{"compound": "Heusler TaCo2Al", "system": "under biaxial strain of -2.25% in the (001) plane", "method": "LDA", "remark": "doubtful", "lowest zone-centre optic mode frequency (negative when imaginary) [cm^-1]": 149.6}